First-principles data

isolated Sr atom on free-standing monolayer 1H-MoS₂ containing a tilt grain boundary of misorientation angle 21.8° made of 5- and 7-membered rings with Mo-Mo homoelemental bonds, where the adatom comes to rest | r²SCAN+rVV10 (remark: this method missed its lab check) | perpendicular distance from the mid-plane of the sheet: 2.98 Å
the gas-phase ligand exchange Hf(CH3O)4 + Zn(C2H5)2 → Hf(C2H5)(CH3O)3 + Zn(C2H5)(CH3O) | collision-limit rate theory on ωB97M-V//ωB97X-D3(BJ) (remark: not checked against measurements; no saddle was found, and the real rate may be far lower) | log10 of the upper-bound bimolecular rate constant in cm³/(molecule·s) at 100 °C (high-pressure limit): -23.2 | log10 of the upper-bound bimolecular rate constant in cm³/(molecule·s) at 200 °C (high-pressure limit): -19.9 | log10 of the upper-bound bimolecular rate constant in cm³/(molecule·s) at 300 °C (high-pressure limit): -17.8 | log10 of the upper-bound bimolecular rate constant in cm³/(molecule·s) at 400 °C (high-pressure limit): -16.3
amorphous In-Ga-Zn oxide (In:Ga:Zn = 3:1:1), In atom (bonded to 5 O at 2.06 to 2.26 Å), defect-free, quenched sample 7 | HSE06 on r²SCAN geometries (remark: such values missed their lab check, which had only other elements; a learned potential made the glass; the sign means little, as η is near 1) | ¹¹⁵In nuclear quadrupole coupling constant (C_Q): -128 MHz
the aqueous cleavage of the Si-O bond of SiF3-OSiH3 (a cluster model of SiO2) by F⁻, 3 further explicit waters, etchant at 1 mol/L, an alternative to the lowest path found, associative path | r²SCAN-D4/SMD//B3LYP-D4 (remark: this method missed its lab check; rough, as a constrained structure stands in for a saddle) | Gibbs free energy barrier at 25 °C (largest rise from the reactants or any preceding minimum): 38.1 kJ/mol
bare tetragonal SrTiO3(001), TiO2-ended, ordered monolayer of C6H6O (R-OH → RO* + H*, R = phenyl, H* on a surface anion), 2.2 × 10¹⁴ molecules/cm², 2 per cell | rev-vdW-DF2 (remark: this kind of calculation missed its lab check) | monolayer height, measured from the uncoated surface's highest atom to the molecules' highest atom with H omitted: 3.7 Å
4H-SiC, substitutional titanium on the silicon site next to an oxygen interstitial defect, polytype: 4H, site: Si (k), charge: +1, electron spin: 1/2, symmetry: ~Cs | HSE06 hybrid DFT | total spin-up minus spin-down population of the C atoms: 0.74 electrons | total spin-up minus spin-down population of the O atoms: 0.07 electrons | total spin-up minus spin-down population of the Si atoms: 0.06 electrons | total spin-up minus spin-down population of the Ti atoms: 0.14 electrons
rutile GeO₂, substitutional tungsten on the germanium site, spin magnetic moments of 1 and 2 μB in charge states +1 and 0, respectively | HISS (remark: such values missed their lab check) | reorganisation energy λ for q = +1, starting at the q = 0 equilibrium geometry: 0.94 eV | SHR in charge state +1, from the geometry of charge state 0: 11 | effective phonon energy ħΩ in charge state +1, along the +1/0 configuration coordinate: 82 meV | reorganisation energy λ for q = 0, starting at the q = +1 equilibrium geometry: 0.93 eV | SHR in charge state 0, from the geometry of charge state +1: 11 | effective phonon energy ħΩ in charge state 0, along the +1/0 configuration coordinate: 81 meV
bixbyite In2O3 [Ia-3], P on O's site, charge +3, P relaxed off the site, like an interstitial beside a vacancy, no free-carrier scattering, 1e20 defects/cm³ | HSE06 (partly with r²SCAN force constants) + T-matrix and Boltzmann transport (remark: the same calculation in r2SCAN missed its lab check on dopants that give free carriers; the defect's scattering is probably a little low) | lattice thermal conductivity κL at 200 K: 10.8 W/mK | lattice thermal conductivity κL at 400 K: 6.22 W/mK | lattice thermal conductivity κL at 600 K: 4.68 W/mK
SiH(CH₃)₃* dissociation to Si(CH₃)₃* + H* on Si/Ir(111) with 7.8 Si atoms/nm², slab area 1.03 × 10⁻¹⁴ cm² per cell | r²SCAN+rVV10//rev-vdW-DF2 (remark: the same calculation in rev-vdW-DF2 missed its lab check on clean surfaces' barriers; the clean surface's value is doubtful) | transition-state destabilisation relative to the clean surface, both energies referenced to the gas (positive = less stable): 0.16 eV
reduction [Sn(C₂O₄)(OH)₃(H₂O)]⁻ + 2 H⁺ + 2 e⁻ → [Sn(C₂O₄)(OH)]⁻ + 3 H₂O in aqueous solution, ligand, in any protonation state: oxalate | DLPNO-CCSD(T)/CBS//B3LYP-D4 plus ωB97M-V/SMD solvation with no outer waters (remark: the same calculation in ωB97M-V/SMD missed its lab check; the method's mean absolute error on like measurements is 0.29 V) | E° vs SHE: 0.27 V
amorphous multicomponent oxide with In, Ga and Zn cations in a mole ratio of 1:3:2, O atom (bonded to 2 Ga and 1 Zn; 2.06 Å from the defect) at an O vacancy holding two H (charge +2; as one H on metal and a hydroxyl; the missing O was bonded to 1 Ga and 3 Zn; nearest metals Zn at 1.8 Å, Zn at 1.9 Å, Ga at 2.2 Å, Zn at 2.9 Å and Ga at 3.3 Å) | r2SCAN meta-GGA (remark: such values missed their lab check; a learned potential made the glass) | oxygen-17 quadrupolar coupling C_Q: 4.71 MHz | asymmetry parameter η of the electric field gradient tensor: 0.44
hydroxylated α-cristobalite SiO₂(101) (single silanols, 4.9 OH/nm²), gain peak (mostly the rock of CH3 bonded to N) in the infrared difference spectrum (after less before, reacting groups only, field normal to the surface, 20 cm-1 line width) of the step Zr-O-H* + Hf(NMe2)4 → Zr-O-Hf(NMe2)3* + HNMe2 (earlier: ZrCl4 binds at O-H and loses Cl as HCl, then H2O replaces the grafted group's Cl with OH, releasing HCl (three times)), computational cell 1.6 nm² in area | r²SCAN+rVV10 (remark: such values missed their lab check in r2SCAN+rVV10; the product may have lower forms) | band position (harmonic approximation): 1281 1/cm
amorphous multicomponent oxide with In, Ga and Zn cations in a mole ratio of 5:1:6, H on metal at an O vacancy holding two H (charge +2) | LAK on r²SCAN geometries (remark: such values missed their lab check, which had only other elements; a learned potential made the glass; some sites include a lasting rearrangement of the glass) | mean abs(C_Q) for ²H over 7 sites: 0.064 MHz | lowest absolute value of C_Q(²H) across 7 sites: 0.041 MHz | highest absolute value of C_Q(²H) across 7 sites: 0.088 MHz | spread (1 s.d.) in the absolute value of the nuclear quadrupole coupling constant C_Q of ²H among 7 sites: 0.015 MHz
amorphous In-Zn-O with In:Zn = 2:1, O atom (bonded to 2 In and 1 Zn; 3.24 Å from the defect) at an O vacancy holding two H (charge 0; as two H on metals; the missing O was bonded to 2 In and 2 Zn; nearest metals Zn at 2.1 Å, In at 2.3 Å, In at 2.5 Å, In at 3.0 Å and Zn at 3.3 Å) | r2SCAN meta-GGA (remark: not checked against measurements; a learned potential made the glass; includes a lasting rearrangement of the glass; with the core hole its sign may differ) | initial-state oxygen 1s core-electron binding energy minus its mean value in the film without defects: -0.17 eV | O 1s binding energy shift without final-state effects, relative to the same atom in the absence of the defect: 0.08 eV
polar orthorhombic (Pca21) Hf0.5Zr0.5O2 with S on 6.25% of the anion sites, stress-free, one quasi-random Hf16Zr16O60S4 cell, uniform polarization reversal with oxygen crossing the cation planes, through Pbcm | r²SCAN+rVV10 | volume per cation site (TS): 34.24 Å³ | calculated energy gap (at the transition state): 3.1 eV
tetragonal HfSiO₄ [I4₁/amd], substitutional lanthanum on the hafnium site next to an oxygen vacancy, charge 0, spin 1/2, about Cs symmetry, nucleus: Hf with 8 O at 2.09 to 2.27 Å, 3.62 Å from the atom with the most spin | PBEsol on HSE06 geometries (remark: this charge is never the stable one) | local spin population from Voronoi analysis: 0.011 electrons
WC [P-6m2], Bi on W's site, rich limits set by the pure elements or spontaneous vacancies, ignoring other compounds | RPBE on r²SCAN geometries (remark: not checked against measurements) | solution energy of Bi under W-rich conditions, relative to bulk Bi: 8.15 eV | solution energy of Bi under C-rich conditions, relative to bulk Bi: 7.75 eV
5-fold site on the CrF₃(01-12) surface, reaction Cr(acac)3* → Cr vacancy + Cr(acac)3(g) at a top Cr atom (originally bonded to 5 F), periodic surface cell, 1.27 nm² in area | HSE06-D3(BJ)//r²SCAN+rVV10 (remark: not checked against measurements; a state may be metastable; crowded by its periodic images; includes a rearrangement of the surface) | ΔE_des of the etch product: 3.31 eV
SiF₃-SiH₃ silicon model cluster with its Si-Si bond oxidized by CH3C(O)OOH + HF in aqueous solution, stepwise oxidation by 1 molar preassociated etchant with 3 added explicit waters | ωB97M-V/C-PCM//B3LYP-D4 (remark: this method missed its lab check) | Gibbs free energy barrier at 25 °C (largest rise from the reactants or any preceding minimum): 60.1 kJ/mol | decadic logarithm of the Eyring–Polanyi rate per bond in s⁻¹ at 25 °C with the pre-formed etchant complex at 1 mol dm⁻³: 2.3
Si₂₈B₆P₄O₇₅ glass (a borophosphosilicate with Si, B and P in the atomic proportions 14:3:2), reaction P-O + H2S → P-SH + H-O of one molecule with one P-O bond, 3 typical bonds, averaged | PBE0-D3(BJ) on r²SCAN+rVV10 geometries (remark: the same calculation in r2SCAN+rVV10 missed its lab check on reaction energies; the glass is a bond-switching model) | reaction energy relative to the gas-phase molecule and the pristine glass (negative = exothermic): 0.65 eV
Al₂O₃ in its bulk form [R-3c], etch reaction 1/2 Al2O3(s) + 3 HCl(g) + 2 NMe3(g) → AlCl3(NMe3)2(g) + 1.5 H2O(g) | ωB97M-V//r²SCAN+rVV10 (remark: only r2SCAN+rVV10 has a lab check's verdict) | overall reaction energy per removed atom: -1.17 eV
Al(CH₂CHCH₂)I(ads) → AlI(ads) + CH₂CHCH₂(ads) on NiAl(100) with Al termination | RPBE//rev-vdW-DF2 (remark: the saddle has no imaginary mode on a rigid slab; the barrier may be too low, as DFT didn't follow the whole path) | intrinsic activation energy of the surface step, from the adsorbed reactant: 0.28 eV
orthorhombic CaSi [Cmcm], antisite mixing between the sublattices, LRO parameter 0.75, ordered = 1, random = 0, no phonons, orientation-averaged | r²SCAN + Kubo-Greenwood on PBEsol geometries (remark: not checked against measurements; the true value may be far higher, owing to localization; the host has few or slow carriers, so it may be off severalfold; the lattice partly rebuilt itself on relaxing; a cell changed shape, which a film might not allow) | electrical resistivity in the T → 0 limit: 694 μΩ·cm
Ge(100)-2×1 saturated with one SH and one H per dimer (SH groups aligned on one side of the row), band of the Si-S stretch of S bonded to Ge and Si (one mode per cell) at the reacting site after the step S-H* + SiMe3(NMe2) → S-SiMe3* + HNMe2, computational cell 1.3 nm² in area | r²SCAN+rVV10 (remark: not checked against measurements; the product may have lower forms) | infrared band strength per cell for out-of-plane polarisation: 25 km/mol